Computed values

rhodium lead boride (Rh3PbB) (space group Pm-3m) by r2SCAN => theoretical electronic band gap 0.00 eV